Crystal  Case  Functional  Remark  Quadrupole coupling C_Q of ⁷¹Ga [MHz]  Field-gradient asymmetry η
amorphous Ga-Zn oxide (Ga:Zn = 5:1)  Ga atom (bonded to 5 O; 2.11 Å from the defect) at an O vacancy holding one H (charge +1; as H on metal; the missing O was bonded to 3 Ga and 1 Zn; nearest metals Ga at 1.7 Å, Ga at 2.1 Å, Ga at 2.3 Å, Zn at 2.8 Å and Ga at 3.5 Å)  r2SCAN  such values missed their lab check; a learned potential made the glass  21.1  0.72